PBE+D3(BJ) run on AlBNP (space group No. 156), Pb replacing Al, 1 in 9 finished: lattice parameter a = 3.190 Å, lattice parameter c = 6.425 Å, doped-site bond distance d_avg, averaged over the 3 nearest neighbours = 2.070 Å, relative change in volume per atom = 1.143 %
r2SCAN run on L10 PdPt finished: lattice parameter a = 2.774 Å, lattice parameter c = 3.929 Å, ρ = 16.57 g/cm³, average nearest-neighbor distance = 2.774 Å, minimum distance between any two atoms = 2.774 Å
LDA run on Ni₂In₃ (space group No. 164) finished: lattice parameter a = 4.303 Å, lattice parameter c = 5.235 Å, ρ = 9.135 g/cm³, average nearest-neighbor distance = 2.593 Å, minimum distance between any two atoms = 2.593 Å; vs measured: a = 4.39, c = 5.3 Å (δ', D5_13)
LDA run on CoNiSi₄ (space group No. 166) finished: lattice parameter a = 3.749 Å, lattice parameter c = 18.41 Å